{"compound": "cubic As4O6", "method": "DFT (r2SCAN)", "ΔEf [eV per atom]": -1.26, "experiment": "formation enthalpy -1313.9 kJ/mol, or -1.3618 eV/atom (octahedral, 298 K)"}
{"compound": "orthorhombic GeS", "space_group": "Pnma", "method": "G₀W₀@r2SCAN", "calculated G₀W₀ gap [eV]": 1.86, "experiment": "band gap 1.65 eV (orthorhombic, direct)"}
{"compound": "TlCuWSe4", "space_group": "I-4", "method": "r2SCAN+rVV10", "ΔEf [eV per atom]": -0.39}
{"compound": "stack of Ag3Cu on platinum on gold (111) at 190 °C under a strain of −0.2%", "method": "RPBE harmonic vibrations", "metal–CO stretching frequency for on-top CO [cm⁻¹]": 394, "C–O stretching wavenumber of CO adsorbed at a top site [cm⁻¹]": 2018}
{"compound": "FrHf2N3", "space_group": "P-3m1", "method": "r2SCAN+rVV10", "average volume per atom [Å³/atom]": 15.6}
{"compound": "BaAuSn", "space_group": "Pnma", "system": "(101) surface", "method": "DFT (r2SCAN)", "WF [eV]": 2.18}
{"compound": "4Hc-TaSe2", "method": "optB86b-vdW", "ΔEf [eV per atom]": -0.82}
{"compound": "L12 La3In", "method": "r2SCAN+rVV10", "D_calc [g/cc]": 6.90, "signed distance to the hull of all other phases (positive above) [meV per atom]": 5, "E_coh [eV per atom]": 4.23, "DOS(EF) [per eV per atom]": 1.31}
{"compound": "GaAs with Zn impurities at 10^18 cm⁻³, grown at 650 °C under conditions corresponding to 0.5 on a scale from anion-poor (0) to anion-rich (1)", "method": "HSE (33% exact exchange) defect energies in mass action", "remark": "an upper limit", "log10 of the compensating charge concentration in cm⁻³": 12}
{"compound": "Tb2Ni2Ir2As3", "space_group": "I-4m2", "method": "DFT (r2SCAN)", "remark": "4f moments left out", "net magnetization [μB/atom]": 0.00}
{"compound": "Ag2HgSnS4", "space_group": "Pmn21", "method": "hybrid DFT (HSE06)", "calculated minimum direct band gap [eV]": 1.03, "experiment": "band gap 1.32 eV (wurtzite-stannite)"}
{"compound": "LaAl2", "space_group": "P4/nmm", "method": "DFT (r2SCAN)", "maximum on-site magnetic moment [Bohr magnetons]": 0.25, "magnetisation μ0M [T]": 0.12, "abs(P(EF)) [%]": 17, "energetic preference for ferromagnetism over the lowest-lying alternative ordering [meV per magnetic atom]": 12}
{"compound": "K2Cu9S7", "space_group": "Imm2", "method": "DFT (r2SCAN)", "D_calc [g/cc]": 4.66, "signed distance to the hull of all other phases (positive above) [meV per atom]": 9, "E_coh [eV per atom]": 3.68, "DOS(EF) [per eV per atom]": 0.52}
{"compound": "ordered Cd0.5Zn0.5S", "space_group": "I-42d", "method": "hybrid DFT (HSE06)", "calculated bandgap energy [eV]": 2.64}
{"compound": "HO–Si–CH2–Si(O)(O)–F dimers at +1.5% strain", "method": "Quantum ESPRESSO (PBE, equivalent core)", "O 1s core-level shift [eV]": 0.02, "Si 2p chemical shift for the right-hand atom [eV]": 3.83}
{"compound": "ScThAsTe2", "space_group": "Cmcm", "system": "(130)-oriented surface", "method": "RPBE", "remark": "on (130), nearest to As and Th", "activation barrier Ea for dissociating gaseous H2 on the surface, calculated with the RPBE functional [eV]": 0.76, "RPBE energy of the H2 dissociation transition state relative to the gas-phase molecule and clean surface [eV]": 0.76, "RPBE energy of H2 fragments coadsorbed on neighboring sites [eV]": 0.76}
{"compound": "Fe5Sb4", "space_group": "Imm2", "method": "DFT (r2SCAN)", "average volume per atom [Å³/atom]": 17.4}
{"compound": "In(OH)3", "space_group": "Cc", "method": "DFT (r2SCAN)", "net magnetization [μB/atom]": 0.00}
{"compound": "ZnTe with Cu impurities at 10^16.9 cm⁻³, grown at 600 °C under conditions corresponding to 0.98 on a scale from anion-poor (0) to anion-rich (1)", "method": "VASP (PBEsol with hybrid band edges)", "remark": "in holes, at the solubility limit", "log10 of the maximum achievable doping in cm⁻³": 18.24}
{"compound": "Pa3Np", "space_group": "Pm-3m", "system": "(111) surface", "method": "DFT (PBE)", "E_surf [J/m²]": 1.51}
{"compound": "IrSi", "space_group": "P63/mmc", "method": "DFT (PBE)", "net magnetization [μB/atom]": 0.00}
{"compound": "TbRhP", "space_group": "P-6m2", "method": "DFT (r2SCAN)", "D_calc [g/cc]": 8.72, "signed distance to the hull of all other phases (positive above) [meV per atom]": 47, "DOS(EF) [per eV per atom]": 0.53}
{"compound": "Li2CeN2", "space_group": "P-3m1", "system": "(0001) surface", "method": "r2SCAN+rVV10", "valence band maximum below the vacuum level [eV]": 2.86}
{"compound": "CaCu2Si2", "space_group": "I4/mmm", "method": "DFT (r2SCAN)", "ΔEf [eV per atom]": -0.43}
{"compound": "ZrNbC2", "space_group": "R-3m", "method": "DFT (r2SCAN)", "ΔEf [eV per atom]": -0.84}
{"compound": "A15 Mo3Ge", "system": "(110)-oriented surface", "method": "DFT (r2SCAN)", "WF [eV]": 4.56}
{"compound": "Pt2InSb", "space_group": "Pmmn", "method": "DFT (r2SCAN)", "D_calc [g/cc]": 12.73, "signed distance to the hull of all other phases (positive above) [meV per atom]": 10, "E_coh [eV per atom]": 4.64, "DOS(EF) [per eV per atom]": 0.40}
{"compound": "GaAs with 1×10¹³ cm⁻³ Si", "method": "VASP (r2SCAN)", "impurity binding energy [meV]": 30.4, "root mean square (RMS) radius [nm]": 3.75, "T_freeze-out [K]": 35.1}
{"compound": "AlOBr", "space_group": "Pmmn", "system": "(001)-oriented surface", "method": "r2SCAN+D4", "E_surf [J/m²]": 0.10}
{"compound": "BaInSiH", "space_group": "P3m1", "system": "(11-20) surface", "method": "r2SCAN+rVV10", "E_surf [J/m²]": 0.92}
{"compound": "NV⁻ center with Sn at a back site in 3C-SiC with 1.1% ¹³C and 4.7% ²⁹Si", "method": "VASP (PBE) and PyCCE", "isotropic part of the ¹³C hyperfine tensor at C1 [MHz]": 60.1, "number of nuclear memory qubits per defect": 0.480, "inhomogeneous dephasing time T2* [µs]": 2.09, "T2 (Hahn echo) [ms]": 1.39}
{"compound": "CaSc3CO3", "space_group": "P4/mmm", "system": "(001)-oriented surface", "method": "DFT (r2SCAN)", "E_surf [J/m²]": 0.67}